Calculated properties

* Al₃Au₂In₂Sb₇ (R3m), lattice parameters set to In₂Ga₂Al₃Sb₇ values: DFT (PBEsol) electronic DOS in a window of about ±0.4 eV centered on the Fermi energy 0.294 states/eV per atom
* C₆H₁₄O₅ (C2), under 3 GPa: HSE06+D3(BJ) softest optical mode frequency at q = 0 (negative if unstable) 76.84 cm-1